First-principles data

1. a-In-Zn-O (cation ratio In:Zn = 5:1), O atom (neighbours In at 2.01 Å (which has 5 O), In at 2.02 Å (5 O), In at 2.11 Å (6 O)), defect-free, quenched sample 7, rearranged to a lower-energy structure, broadened by 1 eV, energy axis aligned to the experimental ZnO peak: r2SCAN with half a core hole (remark: not checked against measurements; a learned potential made the glass) O K-edge absorption cross section at the 1st of 3 peaks 0.99 Mb, oxygen K-edge photoabsorption cross section at peak 2 of 3 0.86 Mb, σ_peak (O K-edge XAS, peak 3 of 3) 0.38 Mb
2. HfSiO4 [I41/amd], C on Hf's site: DD-RSH-CAM (remark: the carriers may be the host's own; a charge may not be stable) (4+/2+) CTL above the VBM 1.58 eV, (4+/2+) CTL below the CBM 7.31 eV, (2+/+) CTL above the VBM 1.90 eV, (2+/+) CTL below the CBM 6.99 eV
3. the gas-phase dissociative ionization e⁻ + GaMePh → GaPh⁺ + CH3 + 2 e⁻: CCSD(T)//ωB97X-D3(BJ) (remark: not checked against measurements) thermodynamic threshold (T = 0 K) 9.13 eV
4. O vacancy defect near the interface of an amorphous SiO2 film with a β-Ga2O3(010) substrate, site in the amorphous SiO2 film, 5.8 Å off interface 1, CN = 2 (Si): HSE (remark: one site in one model; includes a wider rearrangement of the stack; not converged with the cell's size; this method missed its lab check; includes rebonding) ΔQ (+2/0) 24.6 amu^½ Å
5. the gas-phase protolysis InH2Cl + H2 → InH3 + HCl: PW6B95-D3(BJ)//ωB97X-D3(BJ) (remark: the same calculation in ωB97M-V missed its lab check on activation energies) activation enthalpy at 298 K relative to the separated reactants on the singlet surface 119.8 kJ mol⁻¹
6. a-In-Zn-O (cation ratio In:Zn = 1:5), Zn atom (bonded to 4 O; 3.66 Å from the defect) at an O vacancy (charge 0; the missing O was bonded to 1 In and 3 Zn; nearest metals Zn at 1.6 Å, Zn at 2.1 Å, Zn at 2.3 Å, In at 2.6 Å and Zn at 3.3 Å): LAK on r2SCAN geometries (remark: such values missed their lab check; a learned potential made the glass) ⁶⁷Zn NMR quadrupolar coupling parameter C_Q 16.8 MHz
7. gas-phase protolysis TaH3Cp2 + CH3CH2OH → TaH3(CH3CH2O)Cp + CpH: ωB97M-V//ωB97X-D3(BJ) (remark: this method missed its lab check on transition metals' reaction enthalpies) ΔH_r(T = 298 K) 72.4 kJ mol⁻¹, free enthalpy of reaction Δ_rG at 100 °C and 1 bar 55.7 kJ mol⁻¹, free enthalpy of reaction Δ_rG at 200 °C and 1 bar 51.9 kJ mol⁻¹, free enthalpy of reaction Δ_rG at 300 °C and 1 bar 48.3 kJ mol⁻¹, free enthalpy of reaction Δ_rG at 400 °C and 1 bar 44.7 kJ mol⁻¹
8. reaction WO2Cl2(g) + 3/2 N2H4(g) → W(s) + 3/2 N2(g) + 2 HCl(g) + 2 H2O(g): ωB97M-V with measured sublimation enthalpies (remark: this method missed its lab check) ΔH_r at 298 K -1.38 eV
9. NbAl3 [I4/mmm], Rh on Nb's site: optB86b-vdW on r2SCAN geometries (remark: not checked against measurements) heat of solution of rhodium (references: bulk Rh and bulk Nb) 0.14 eV
10. Mo3Si [Pm-3n, No. 223], Li replacing Mo (LiMo), chemical potentials bounded by the elemental phases or spontaneous vacancy formation, competing compounds not considered: PBEsol on r2SCAN geometries (remark: not checked against measurements) defect formation energy of dissolved Li, Mo-rich chemical potentials, bulk Li reference 1.24 eV, defect formation energy of dissolved Li, Si-rich chemical potentials, bulk Li reference 0.75 eV
11. transition state of the gas-phase ligand metathesis of MoH(O)2I with SiH4 yielding MoH2(O)2 and SiH3I, singlet-state reaction: ωB97X-D3(BJ) bond-forming Si···I distance 2.71 angstrom, Mayer's bond order for the nascent silicon-iodine bond 0.63
12. (101) face of α-cristobalite SiO2, hydroxylated with 4.9 single silanols per nm², then loaded with 2.5 HCl per nm², one impact of a neutral 25 eV Ar atom, incident along the normal, on a line that passes 1.64 Å from O 0.3 Å below the top and 1.97 Å from H at the top, slab at 0 K, depths below the host's highest atom, negative above it: r2SCAN molecular dynamics (remark: the total energy wasn't well conserved; one trajectory, not a mean) ΔE_pot(t = 37 fs) 2.84 eV, ΔE_pot(t = 43.5 fs) 4.19 eV, ΔE_pot(t = 54.8 fs) 13.55 eV, ΔE_pot(t = 90.8 fs) 14.03 eV, ΔE_pot(t = 165.8 fs) 11.66 eV, ΔE_pot(t = 285.8 fs) 7.37 eV
13. β-Si3N4(0001) with surface group densities of 6.0 nm⁻² for NH2 and 6.0 nm⁻² for NH, etch step (*N)2(*NH)Si(CH3) + HF(g) + H2O(g) → (*N)2SiF(CH3)···*NH2 + H2O(g) (HF adding across the Si-N back bond (to *NH), with H2O as the proton's relay), 1.50 nm² slab model: r2SCAN+rVV10 (remark: not checked against measurements) energy of reaction for infinitely separated reactants and products 0.55 eV, overall reaction energy at the best site identified (reactants and products both separated) 0.37 eV, ΔE_rxn from isolated reactants to adsorbed products (before desorption) -0.20 eV
14. Mo(CH2CHCHCH2) adsorbed on the Mo(110) surface precovered with 8.0 × 10^14 O atoms/cm², lateral cell area: 1.12 nm²: RPBE//rev-vdW-DF2 (remark: the same calculation in rev-vdW-DF2 missed its lab check on clean surfaces; it binds differently on the clean surface) E_ads − E_ads(clean surface), positive if weaker 1.20 eV
15. Al3Hf [I4/mmm], free-standing 0.79 nm diameter [110] nanowire, D022 structure, 16 atoms per repeat, as Al12Hf4: PBEsol on rescaled r2SCAN geometries (remark: not checked against measurements; run without spin, though it may be magnetic) E − E_bulk per atom at 0 K 1.009 eV/atom, energy relative to bulk, normalised to the nominal surface area (T = 0 K) 1.88 J/m2
16. the reaction Al(CH3)2Cl* → Al(CH3)2* + Cl* on Al-terminated θ-CuAl2(001) precovered with 3.8 (Cp) per nm², 1.83 nm² cell: harmonic transition-state theory on RPBE//rev-vdW-DF2 (remark: the barrier may be far too high, as the path may not begin at the reactant's lowest pose; the surface itself rearranges; the layer rearranges into a higher form than its reference, and a lower one may exist; the search may have missed a lower arrangement of the layer; any barrier to entering the layer is left out; only an estimate, as no saddle converged; may be too fast, as any rise to the separated fragments isn't counted) common logarithm of the reaction probability per surface collision from the gas phase at 300 °C, layer blocking not included -14.3